Calculated properties

compound; symmetry; functional; formation energy per atom [eV atom⁻¹]; lab value
Rb2CaThS4; P2/m; r2SCAN+rVV10; -2.08; -
ScPd3Pt; C2/m, monoclinic; r2SCAN; -0.69; -
Sn2ClF3; P21/m, monoclinic; r2SCAN+rVV10; -2.13; -
Zr2AgAu; P4mm, tetragonal; r2SCAN; -0.37; -
FeAl3; P42/mnm, tetragonal; r2SCAN; -0.21; FeAl3 (C2/m): formation enthalpy -25 kcal/mol (298 K)
Pr2(C2O4)(HPO3)2·4H2O; P-1; r2SCAN; -1.77; -
C40 NbSi2; P6422; r2SCAN; -0.54; formation enthalpy -32.1 kcal/mol (298 K)
HfAuAl2; P4/mmm, tetragonal; r2SCAN; -0.53; -
Tl2Nb6VCl18; R-3, rhombohedral; r2SCAN+U; -1.50; -
Ca2NiPt3Ge4; P-4m2, tetragonal; r2SCAN; -0.76; -
Ti3NiPd3As4; Pm, monoclinic; r2SCAN; -0.74; -
U2Co3IrP4; P-4m2; r2SCAN; -0.90; -
C14H10CdN6Zn; Cccm, orthorhombic; r2SCAN+rVV10; 0.07; -
Y3Ni2PtIn3; P-62m, hexagonal; r2SCAN; -0.70; -
ZnNpF6·3H2O; C2/c, monoclinic; r2SCAN+U; -2.22; -
K2Sn(AsO4)2; P-3, trigonal; r2SCAN; -1.74; -
Y2Au3In; Fmmm; r2SCAN; -0.80; -
YZrZn4; Pmmm, orthorhombic; r2SCAN; -0.37; -
La4Sb2AsN2; C2/m, monoclinic; r2SCAN+rVV10; -1.43; -
C2H6ONCl; P21/m; r2SCAN+rVV10; -0.56; -
TlAg2BiI6; R3; r2SCAN+rVV10; -0.42; -
Rb2Ta3MoO12; R-3m, rhombohedral; r2SCAN; -2.63; -
TbHoCl3; C2/m, monoclinic; r2SCAN+rVV10; -2.24; -
Cr3Zn2N; P4132, cubic; r2SCAN; -0.27; -